Computed values

clean (10-10)-oriented GaN surface, C atom (bonded to 2 O and C, and to N of the surface) of intact adsorbed acetic acid, surface concentration Γ = 1.01 nm⁻² | PBEsol ΔSCF on r²SCAN+rVV10 geometries (remark: its lab check passed, but had no case like this; at best metastable, as a reacted form is lower) | C 1s core-electron binding energy (CEBE) from the adsorbate-free substrate's vacuum level on a scale anchored to one measured line 292.66 eV